Computed values

Within HSE06, N on O's site near the interface of amorphous Al2O3 on amorphous InGaZnO4 (0.6 Å into the amorphous InGaZnO4 from interface 2, at a site bonded to 1 Al + 1 Ga + 1 In) (remark: one site in one model; the glass itself may hold the carrier; this method missed its lab check; includes rebonding) is found to have a vertical charge transition level above the VBM of amorphous InGaZnO4 (charge -1 → 0) of 0.50 eV, a reorganization energy in the final charge state, q = -1 → 0 of 1.76 eV and a total mass-weighted displacement, 0/-1 of 11.7 amu^½ Å.